Simulation summary

amorphous SiO2 with 4.1 OH per nm², Cl atom (in Cl2Hf; bonded to Hf; one of 2 alike) of the adsorbed product of the step O-H* + O-HfCl3* → (O)2HfCl2* + HCl (earlier: HfCl4 binds at O-H and loses Cl as HCl), coverage 0.69 per nm² by HSE06 ΔSCF on r²SCAN+rVV10 geometries (remark: not checked against measurements; one small patch, and a learned potential made the glass; the surface is metastable, as it has a lower form; the product may have lower forms) -> Cl 2p3/2 CLS vs. Hf-bonded Cl in gas-phase HfCl4 -0.75 eV